First-principles data

Cl1 N1 U1 (space group #166) / HSE / calculated band gap Eg 1.29 eV
tetragonal double perovskite Sr2CdWO6 / HSE / calculated band gap Eg 4.63 eV
Ag1 Cs2 F6 Tl1 (space group #225) / HSE / calculated band gap Eg 2.39 eV
Li1 O4 Sr2 Tl1 (space group #139) / r²SCAN / calculated band gap Eg 1.10 eV
Mn4 O3 (space group #23) / r²SCAN / calculated band gap Eg 1.11 eV
Hf1 Rh2 Ta1 (space group #123) / GGA-PBE / calculated band gap Eg 0.00 eV
O12 Y4 Zr3 (space group #2) / HSE / calculated band gap Eg 5.87 eV
Ba2 La1 Nb1 O6 (space group #87) / HSE / calculated band gap Eg 4.57 eV
Al3 Cs2 F12 Na1 (space group #212) / r2SCAN0 / calculated band gap Eg 10.55 eV
Ag3 Na1 O4 (space group #12) / HSE / calculated band gap Eg 0.63 eV
As1 Rh1 S1 (space group #29) / HSE / calculated band gap Eg 1.86 eV; vs measured: As1 Rh1 S1 (phase not stated): band gap 1.2 eV
hexagonal GdInO3 / r²SCAN / calculated band gap Eg 2.41 eV
F6 Rb1 Ta1 (space group #225) / HSE / calculated band gap Eg 8.86 eV
cubic perovskite CsCdF3 / HSE / calculated band gap Eg 5.37 eV
TlBO2 (space group P21) / HSE / calculated band gap Eg 3.93 eV
F7 Li1 Ni1 V1 (space group #5) / r2SCAN+U / calculated band gap Eg 1.21 eV
Ce1 Ge1 Ti1 (space group #129) / GGA-PBE / calculated band gap Eg 0.00 eV; vs measured: band gap 0 eV (tetragonal, a metal, no gap)
Al2 Be1 S3 Se1 (space group #62) / r2SCANh / calculated band gap Eg 3.41 eV
Cs1 F3 (space group #166) / PBE0 / calculated band gap Eg 5.19 eV
Ag2 Ba1 Se4 Si1 (space group #121) / HSE / calculated band gap Eg 1.23 eV; vs measured: band gap 1.83 eV (tetragonal)
Li1 Sb1 Sr1 (space group #194) / an optimally tuned hybrid with spin-orbit coupling / calculated band gap Eg 1.44 eV
Cr3 O4 Sr1 (space group #223) / r2SCAN+U / calculated band gap Eg 1.85 eV
Ca1 Co1 Ge2 Mn1 (space group #123) / r²SCAN / calculated band gap Eg 0.00 eV
Li5Ba2Sb3 (space group R3m) / HSEsol / calculated band gap Eg 1.22 eV
Sr2YSbO6 (space group P21/c) / G0W0 with spin-orbit coupling / calculated band gap Eg 6.50 eV
Ba1 La2 Se4 (space group #122) / HSE / calculated band gap Eg 2.58 eV
Ac3 N1 S3 (space group #161) / HSE / calculated band gap Eg 3.28 eV
Br1 S1 Ta1 (space group #160) / HSE / calculated band gap Eg 1.20 eV
As2 La1 Sc1 (space group #166) / GGA-PBE / calculated band gap Eg 0.00 eV
As1 Co6 Ge2 Ti3 (space group #139) / r²SCAN / calculated band gap Eg 0.00 eV
H1 Lu2 Nb1 O6 (space group #7) / HSE / calculated band gap Eg 4.87 eV
Ca1 Ni2 O6 Sr1 (space group #156) / r²SCAN / calculated band gap Eg 1.68 eV